- CsCl-type TbZn(100)/cubic InSb(110) interface: r²SCAN+rVV10 with HSE06 band edges (remark: this method failed a lab check: a barrier's change between two metals on one substrate; 4f levels left out) Ec − EF at the interface -0.0740 eV, EF − Ev at the interface 0.163 eV
- cubic MgAg(100)/cubic CaO(100) interface: r²SCAN+rVV10 with HSE06 band edges (remark: this method failed a lab check: a barrier's change between two metals on one substrate) Ec − EF at the interface 0.492 eV, EF − Ev at the interface 4.82 eV
- Cmcm Hf3AlN(021) on P-421m BaS3(100), fit 2: r²SCAN+rVV10 with HSE06 band edges (remark: this method failed a lab check: a barrier's change between two metals on one substrate) Ec − EF at the interface 1.51 eV, EF − Ev at the interface 0.937 eV
- Fm-3m Al(111) on P-3m1 Nd2O3(0001): r²SCAN+rVV10 with HSE06 band edges (remark: this method failed a lab check: a barrier's change between two metals on one substrate; 4f levels left out) Ec − EF at the interface 1.62 eV, EF − Ev at the interface 3.65 eV
- NbGe2 on Ge(111): r²SCAN with HSE06 band edges Ec − EF at the interface 0.632 eV, EF − Ev at the interface 0.0211 eV
- amorphous Al0.9Tm0.1O1.5 on 4H-SiC: r²SCAN with hybrid band edges (remark: a learned potential made the glass; this method failed a lab check: barrier for electrons; 4f levels left out) conduction band offset (Al₀.₉Tm₀.₁O₁.₅ relative to 4H-SiC) 0.943 eV
- Tl(0001) on a SrMoO₄(001) substrate: r²SCAN+rVV10 with HSE06 band edges Ec − EF at the interface 0.699 eV
- fcc Al(111)/monoclinic B₄C(010) interface: r²SCAN+rVV10 with HSE06 band edges (remark: this method failed a lab check: a barrier's change between two metals on one substrate) Ec − EF at the interface 1.87 eV, EF − Ev at the interface 1.92 eV
- Fm-3m Rh(111) on R-3m Sr3P2O8(0001): r²SCAN+rVV10 with HSE06 band edges (remark: this method failed a lab check: a barrier's change between two metals on one substrate) Ec − EF at the interface 4.70 eV, EF − Ev at the interface 2.84 eV
- bcc Nb(110)/cubic BAs(110) interface: r²SCAN+rVV10 with HSE06 band edges (remark: this method failed a lab check: a barrier's change between two metals on one substrate) Ec − EF at the interface 1.04 eV, EF − Ev at the interface 0.719 eV
- orthorhombic Y₃Ge₅(001)/tetragonal InGaAs₂(112) [zincblende (110)] interface: r²SCAN+rVV10 with HSE06 band edges (remark: this method failed a lab check: a barrier's change between two metals on one substrate) Ec − EF at the interface 0.0995 eV, EF − Ev at the interface 0.460 eV
- hexagonal Zr(0001)/cubic AlAs(110) interface: r²SCAN+rVV10 with HSE06 band edges (remark: this method failed a lab check: a barrier's change between two metals on one substrate) Ec − EF at the interface 0.668 eV, EF − Ev at the interface 1.31 eV
- Rh(100)/single-layer PdSe₂: r²SCAN+rVV10 with HSE06 band edges (remark: the sheet didn't stay whole; this method failed a lab check: a barrier's change between two contacts, against spectra) Ec − EF at the interface 0.937 eV, EF − Ev at the interface 1.31 eV
- tetragonal Mo₃B₂(100)/hexagonal YCuO₂(11-22) interface: r²SCAN+rVV10 with HSE06 band edges (remark: this method failed a lab check: a barrier's change between two metals on one substrate) Ec − EF at the interface 1.86 eV, EF − Ev at the interface 2.06 eV
- Fm-3m Au(100) on Pnma GaO2H(100): r²SCAN+rVV10 with HSE06 band edges (remark: this method failed a lab check: a barrier's change between two metals on one substrate) Ec − EF at the interface 1.14 eV, EF − Ev at the interface 4.38 eV
- Pm-3m HoTl(110) on P21 HfZrO4(001) [ferroelectric hafnia (100)], fit 4: r²SCAN+rVV10 with HSE06 band edges (remark: this method failed a lab check: a barrier's change between two metals on one substrate; 4f levels left out) Ec − EF at the interface 1.36 eV, EF − Ev at the interface 4.36 eV
- P63/mmc Ru(10-10) on P-3m1 Ag2BaS2(10-11): r²SCAN+rVV10 with HSE06 band edges (remark: this method failed a lab check: a barrier's change between two metals on one substrate) Ec − EF at the interface -0.0823 eV, EF − Ev at the interface 2.07 eV
- film of Gd₃Si₅ on Ga₂AsSb(001): r²SCAN with HSE06 band edges (remark: this method failed a lab check: a barrier's change between two contacts on one III–V crystal; this method failed a lab check: a barrier's change between two nitrides or other such compounds on Si or Ge; 4f levels left out) Ec − EF at the interface -0.209 eV, EF − Ev at the interface 0.621 eV
- P63/mmc Co(0001) on P-3m1 Mg3Sb2(01-11), fit 2: r²SCAN+rVV10 with HSE06 band edges (remark: this method failed a lab check: a barrier's change between two metals on one substrate) Ec − EF at the interface 0.436 eV, EF − Ev at the interface 0.0820 eV
- I41/amd Zr9S2(001) on Fm-3m Li3Sb(100): r²SCAN+rVV10 with HSE06 band edges (remark: this method failed a lab check: a barrier's change between two metals on one substrate) Ec − EF at the interface -0.00697 eV, EF − Ev at the interface 1.04 eV
- hexagonal Mg(10-11)/rhombohedral RbTmS₂(10-14) interface: r²SCAN+rVV10 with HSE06 band edges (remark: this method failed a lab check: a barrier's change between two metals on one substrate; 4f levels left out) Ec − EF at the interface 0.461 eV, EF − Ev at the interface 2.72 eV
- Fm-3m Ca(110) on P213 OsSi(110): r²SCAN+rVV10 with HSE06 band edges (remark: this method failed a lab check: a barrier's change between two metals on one substrate) Ec − EF at the interface 0.746 eV, EF − Ev at the interface 0.0482 eV
- film of Re on Si(001): r²SCAN with HSE06 band edges Ec − EF at the interface 0.462 eV, EF − Ev at the interface 0.657 eV; vs experiment: Re on Si: Schottky barrier for electrons 0.75 eV (lightly doped n-type, diode saturation current)
- film of LaSi on AlGaSb₂(001): r²SCAN with HSE06 band edges (remark: this method failed a lab check: a barrier's change between two contacts on one III–V crystal; this method failed a lab check: a barrier's change between two nitrides or other such compounds on Si or Ge) Ec − EF at the interface 0.0903 eV, EF − Ev at the interface 0.758 eV